Computed values

pyrochlore Nd2Pt2O7 by HSE06 with spin-orbit coupling where it matters, over all directions (remark: without spin-orbit coupling) → electron band mass 0.92 mₑ
Bi2Al4O9 (Pbam) by HSE06 with spin-orbit coupling where it matters, over all directions → electron band mass 0.65 mₑ
Pb2ZrTiO6 (lead zirconate titanate 50/50) (I4mm) by HSE06 with spin-orbit coupling where it matters, over all directions → electron band mass 0.37 mₑ
wurtzite-derived Mg2SbN3 by HSE06 with spin-orbit coupling where it matters, over all directions → electron band mass 0.25 mₑ
SrZnSe2 (P-4m2) by r²SCAN+rVV10, without spin-orbit coupling, over all directions → electron band mass 0.21 mₑ
Sr16Ge16O47S (I4/mmm) by r²SCAN, over all directions → electron band mass 0.18 mₑ
Nd3NS3 (Pnma) by r²SCAN+rVV10 → electron band mass 0.53 mₑ
BaLa2O4 (Fd-3m) by r²SCAN+rVV10 → electron band mass 0.54 mₑ
CaGeSe2 (Pm) by r²SCAN+rVV10, without spin-orbit coupling, over all directions → electron band mass 0.31 mₑ
Tl2TeS4 (C2/m) by r²SCAN+rVV10, without spin-orbit coupling, over all directions → electron band mass 0.36 mₑ
CdAsO2Cl (P21/m) by r²SCAN+rVV10 → electron band mass 0.78 mₑ
Pr3Re2O10 (C2/m) by r²SCAN+rVV10 → electron band mass 4.33 mₑ